First-principles data

TiNiSi4(11-20) surface [R-3m], film thickness 5.5 Å by MACE-MPA-0 (machine-learned potential) → surface energy γ 1.5 J/m²